Computed values

r²SCAN+rVV10 run on Sr3LaP3(100) surface in P2_13, no. 198, outermost layer a half layer of P, subsurface SrLa finished: outward relaxation of surface P atoms relative to the slab center = -0.08 Å
r2SCAN run on U2N2Se(0001) surface in P-3m1, no. 164, outermost layer a half layer of Se, subsurface U finished: outward relaxation of surface Se atoms relative to the slab center = -0.20 Å
r²SCAN+rVV10 run on Cu2ZrTe3(010) surface in C2/m, no. 12, outermost layer Cu2ZrTe3, subsurface Cu2ZrTe3 finished: outward relaxation of surface Zr atoms relative to the slab center = -0.55 Å
r²SCAN+rVV10 run on Mn2TaS6(20-3) surface in C2/m, no. 12, outermost layer S (out of TaS2), subsurface S (out of MnS2), MnS (out of MnS2), TaS (out of TaS2) and S finished: outward relaxation of surface S atoms relative to the slab center = -0.64 Å
r2SCAN run on BaGe in Cmcm, (001) surface, ending in half a plane of BaGe over BaGe finished: outward relaxation of surface Ba atoms relative to the slab center = -0.03 Å, outward relaxation of surface Ge atoms relative to the slab center = -0.33 Å
r2SCAN run on w-boron nitride(21-30) surface, outermost layer BN, subsurface BN finished: outward relaxation of surface B atoms relative to the slab center = -0.22 Å, outward relaxation of surface N atoms relative to the slab center = -0.04 Å
r2SCAN run on NiPt2 in I4/mmm, (103) surface, ending in NiPt2 over NiPt2 finished: outward relaxation of surface Pt atoms relative to the slab center = -0.01 Å, outward relaxation of surface Ni atoms relative to the slab center = 0.01 Å
r2SCAN run on SmRu2Ge2(101) surface in I4/mmm, no. 139, outermost layer Ge, subsurface Ru finished: outward relaxation of surface Ge atoms relative to the slab center = 0.02 Å
r2SCAN run on MgAu5Ga in P4/mmm, (001) surface, ending in half a plane of Ga over 2 Au finished: outward relaxation of surface Ga atoms relative to the slab center = -0.14 Å
r2SCAN run on Hf2ZrN(100) surface in Cmmm, no. 65, outermost layer Hf2ZrN, subsurface Hf2ZrN finished: outward relaxation of surface Zr atoms relative to the slab center = -0.16 Å, outward relaxation of surface Hf atoms relative to the slab center = 0.01 Å, outward relaxation of surface N atoms relative to the slab center = 0.15 Å
r2SCAN run on SmPdGa(001) surface in Pnma, no. 62, outermost layer Sm, subsurface Pd finished: outward relaxation of surface Sm atoms relative to the slab center = -0.21 Å
r2SCAN run on BaZnP2O7 in P-1, (001) surface, ending in BaO over 2 O finished: outward relaxation of surface O atoms relative to the slab center = 0.13 Å, outward relaxation of surface Ba atoms relative to the slab center = -0.48 Å
r2SCAN run on ordered Mg0.75Zn0.25O(201) surface in Cmmm, no. 65, outermost layer Mg3ZnO4, subsurface Mg3ZnO4 finished: outward relaxation of surface O atoms relative to the slab center = 0.02 Å, outward relaxation of surface Mg atoms relative to the slab center = -0.02 Å, outward relaxation of surface Zn atoms relative to the slab center = -0.02 Å
r2SCAN run on Ca2B2O5 (calcium pyroborate) in P2_1/c, no. 14, (10-3)-oriented surface, outermost layer O (out of CaBO4), subsurface CaBO, CaBO3 (out of CaBO4) and CaBO4 finished: outward relaxation of surface O atoms relative to the slab center = 0.07 Å
r²SCAN+rVV10 run on La6AsTe3S2(10-1) surface in C2/m, no. 12, outermost layer 3 La, subsurface AsTe3S2 finished: outward relaxation of surface La atoms relative to the slab center = -0.22 Å
r²SCAN+rVV10 run on C6H8Cl2CuN2(100) surface in C2/m, no. 12, outermost layer H2Cl, subsurface 2 H finished: outward relaxation of surface Cl atoms relative to the slab center = 0.00 Å
r2SCAN run on spinel zinc aluminum selenide(110) surface, outermost layer a half layer of Se, subsurface a half layer of Al, a half layer of Se and ZnAlSe2 finished: outward relaxation of surface Se atoms relative to the slab center = 0.22 Å
r²SCAN+rVV10 run on Cs3CdCl5 in I4/mcm, (110) surface, ending in half a plane of Cs2Cl2 over CsCl2 finished: outward relaxation of surface Cs atoms relative to the slab center = -0.22 Å, outward relaxation of surface Cl atoms relative to the slab center = 0.09 Å
r2SCAN run on TmNi2B2C (thulium nickel borocarbide) in I4/mmm, no. 139, (112)-oriented surface, outermost layer B, subsurface TmNi2C finished: outward relaxation of surface B atoms relative to the slab center = -0.18 Å
r2SCAN run on InF3 (indium(III) fluoride) in R-3c, no. 167, (01-15)-oriented surface, outermost layer a half layer of In, subsurface F finished: outward relaxation of surface In atoms relative to the slab center = -1.88 Å
r2SCAN run on Ca2ScRh4As3 in P-4m2, (112) surface, ending in As over Rh finished: outward relaxation of surface As atoms relative to the slab center = 0.02 Å
r2SCAN run on NbCoB2(101) surface in Pnma, no. 62, outermost layer 2 Co, subsurface 2 B finished: outward relaxation of surface Co atoms relative to the slab center = -0.01 Å
r2SCAN run on NiAs-type aluminium phosphide(10-10) surface in P6_3/mmc, no. 194, outermost layer a half layer of Al, subsurface P finished: outward relaxation of surface Al atoms relative to the slab center = -0.83 Å
r2SCAN run on BaMn2Ge2(103) surface in I4/mmm, no. 139, outermost layer Mn, subsurface Ge finished: outward relaxation of surface Mn atoms relative to the slab center = -0.27 Å